Within CCSD(T)//ωB97X-D3(BJ), gaseous BMe3(NH3) (name: amminetrimethylboron) (remark: not checked against measurements) is found to have a vertical ionization energy of 9.75 eV and an adiabatic ionization energy of 8.52 eV.
Within CCSD(T)//ωB97X-D3(BJ), gaseous AlCl2(NC4H8) (name: dichloro(pyrrolidino)aluminium) is found to have a vertical ionization energy of 8.87 eV.
Within B2GP-PLYP-D3(BJ)//ωB97X-D3(BJ), gaseous RuH3 (name: ruthenium trihydride) (remark: not checked against measurements) is found to have a vertical ionization energy of 8.89 eV, an adiabatic ionization energy (the cation is rearranged) of 7.74 eV and a vertical electron affinity of 0.93 eV.
gaseous PtMe2 (name: dimethylplatinum) was studied in r2SCAN-D4//ωB97X-D3(BJ) (remark: not checked against measurements), where its vertical ionization energy equals 8.38 eV, its adiabatic ionization energy equals 8.35 eV, its adiabatic electron affinity equals 0.86 eV and its anion vertical detachment energy equals 1.83 eV.
Within r2SCAN-D4//ωB97X-D3(BJ), gaseous CF2 (name: difluorocarbene) (remark: this method's mean absolute error is over its lab check's limit) is found to have a vertical ionization energy of 11.82 eV and an adiabatic electron affinity of 0.43 eV.
gaseous SiF4(NMe3) (name: tetrafluoro(trimethylamine)silicon) was studied in PBE0-D3(BJ)//ωB97X-D3(BJ) (remark: not checked against measurements), where its vertical ionization energy equals 10.98 eV and its adiabatic ionization energy (the cation is in loosely held pieces) equals 7.90 eV.
Within B2GP-PLYP-D3(BJ)//ωB97X-D3(BJ), gaseous CH3Br (name: bromomethane) is found to have a vertical ionization energy of 10.42 eV and an adiabatic ionization energy of 10.32 eV.
Within CCSD(T)//ωB97X-D3(BJ), gaseous SiH(SiH3)2 (name: hydridobis(silyl)silicon) (remark: not checked against measurements) is found to have a vertical ionization energy of 8.00 eV, a vertical electron affinity of 1.47 eV, an adiabatic electron affinity of 2.17 eV and an anion vertical detachment energy of 2.93 eV.
Within B2GP-PLYP-D3(BJ)//ωB97X-D3(BJ), gaseous IrCl3 (name: iridium trichloride) (remark: not checked against measurements) is found to have a vertical ionization energy of 9.62 eV and a vertical electron affinity of 3.15 eV.
gaseous AuCl(N2) (name: chloro(dinitrogen)gold) was studied in ωB97M-V//ωB97X-D3(BJ) (remark: not checked against measurements), where its vertical ionization energy equals 10.09 eV, its adiabatic ionization energy equals 10.06 eV, its vertical electron affinity equals 0.16 eV, its adiabatic electron affinity (the anion is in loosely held pieces) equals 0.99 eV and its anion vertical detachment energy (the anion is in loosely held pieces) equals 2.27 eV.
Within PBE0-D3(BJ)//ωB97X-D3(BJ), gaseous SiH2I2 (name: diiodosilane) is found to have a vertical ionization energy of 9.33 eV.
gaseous P(NMe2)2 (name: bis(dimethylamido)phosphorus) was studied in B2GP-PLYP-D3(BJ)//ωB97X-D3(BJ) (remark: not checked against measurements), where its vertical ionization energy equals 5.99 eV, its adiabatic ionization energy equals 5.40 eV, its adiabatic electron affinity equals 0.52 eV and its anion vertical detachment energy equals 0.95 eV.
gaseous Ir(acac)(cod) (name: (acetylacetonato)(1,5-cyclooctadiene)iridium) was studied in r2SCAN-D4//ωB97X-D3(BJ) (remark: not checked against measurements), where its vertical ionization energy equals 6.78 eV, its adiabatic ionization energy equals 6.69 eV, its adiabatic electron affinity equals 0.42 eV and its anion vertical detachment energy equals 0.53 eV.
Within PBE0-D3(BJ)//ωB97X-D3(BJ), gaseous PHBr2 (name: dibromophosphine) is found to have a vertical ionization energy of 9.65 eV.
gaseous SiF3Cl (name: chlorotrifluorosilane) was studied in B2GP-PLYP-D3(BJ)//ωB97X-D3(BJ), where its vertical ionization energy equals 13.28 eV, its adiabatic ionization energy equals 12.54 eV and its adiabatic electron affinity equals 0.07 eV.
gaseous SnCl2(AsH3) (name: (arsine)dichlorotin) was studied in r2SCAN-D4//ωB97X-D3(BJ) (remark: not checked against measurements), where its vertical ionization energy equals 8.99 eV, its adiabatic ionization energy equals 8.62 eV, its vertical electron affinity equals 0.53 eV, its adiabatic electron affinity (the anion is in loosely held pieces) equals 1.48 eV and its anion vertical detachment energy (the anion is in loosely held pieces) equals 1.90 eV.